Simulation summary

- ZrYN2 (P4/mmm), titanium dopant on an yttrium site, sublattice concentration 1/8: r2SCAN substitution energy 0.49 eV
- In4AuIrSr2 (Amm2), neutral vacancy on the indium sublattice (12-fold site), supercell of 32 atoms: r2SCAN density of states within about 0.4 eV of the Fermi level 0.477 states/eV per atom